Within RPBE ΔSCF on r2SCAN+rVV10 geometries, a surface Ni atom (bonded to 4 Si, and to 2 C of the adsorbate; 0.2 Å above the adsorbate-free surface's top heavy atom) beside adsorbed MgCp2 (with a ligand detached from its metal) on pristine (010) facet of Pnma NiSi (smallest lattice constant b) (at a coverage of 0.89/nm²) (remark: its lab check passed, but had no case like this; the thin slab distorts; the surface is metastable, as it has a lower form; partly dissociated, with a bond stretched by over 18%; at best metastable, as a reacted form is lower) is found to have a core-level Ni 2p3/2 binding-energy shift (relative to the substrate's own line) of -0.67 eV.